DFT results

Co₅Te₆, (101̄1) thin film, about 11 Å thick, with S for the outermost Te | N12 | work function φ 4.60 eV
LaTaO4 [Cmc21], (110) surface, 11.4 Å film | GAM | electron affinity (EA) 2.25 eV
BaPt2AsSb [P21/m], (010) surface, 6.9 Å film | HSE06 hybrid DFT (remark: doubtful: it includes the strain energy of another functional's geometry) | surface energy σ 0.74 J/m²
HfTaSSe3 [Pm], sheet, 1 layer | TM (remark: doubtful) | work function φ 4.96 eV